DFT results

Compound & Symmetry & System & Method & Result \\
\hline
Co3SiTe4 & I-42m & - & PBEsol+DMFT & maximum dynamically screened moment of a d shell in the paramagnetic state 0.741 μ_B; largest instantaneous d-electron local moment 1.529 μ_B; m*/m_band 1.958 \\
CsRb2CdF5 & Immm & -0.75% biaxial strain in the (100) plane & DFT (PBEsol) & calculated energy gap 4.30 eV \\